Computed values

1. La2Zn6Ge3 (P-62m), In substituting for Zn (7-fold site), 1 in 18: PET-MAD-S 1.6 (machine-learned potential) substitution energy 0.35 eV
2. cadmium(II) selenide (CdSe) (#225), Cd-site Bi, site fraction 1/16: PET-OMat-S (machine-learned potential) substitution energy 0.19 eV
3. SiBi4Se7 (#164), Bi-site Ge (site 1 of 2), site fraction 1/12: PET-OMat-S (machine-learned potential) (remark: doubtful: it includes the strain energy of another functional's geometry) substitution energy 0.24 eV
4. La2C2N4O (#15), La-site Ca, site fraction 1/8: r2SCAN meta-GGA substitution energy 3.44 eV
5. silver aluminium oxide (AgAlO2) (#33), Ag-site Se, site fraction 1/8: GGA-PBEsol substitution energy 1.56 eV
6. CdGePAs (#9), P-site S, site fraction 1/8: GGA-PBEsol substitution energy 0.07 eV
7. AuCs4HCl2 (#10), Cl-site O (site 1 of 2), site fraction 1/8: DFT-LDA (remark: doubtful: it includes the strain energy of another functional's geometry) substitution energy 3.23 eV
8. PdPt2Ti2 (#127), Pt-site Ir, site fraction 1/12: r2SCAN meta-GGA substitution energy 0.17 eV
9. PtRu (#129), Pt-site Al, site fraction 1/16: MACE-MPA-0 (machine-learned potential) substitution energy -1.62 eV
10. Sr3CaAg4 (P4/mmm), Cd substituting for Ag, 1 in 16: HSE06 hybrid DFT substitution energy -0.05 eV
11. Ga7PAs5Sb (#1), Ga-site Si (site 3 of 7), site fraction 1/14: HSE06 hybrid DFT (remark: doubtful) substitution energy 1.73 eV
12. GaIr3Y2Si4 (#115), Ga-site Al, site fraction 1/4: HSE06 hybrid DFT substitution energy -0.58 eV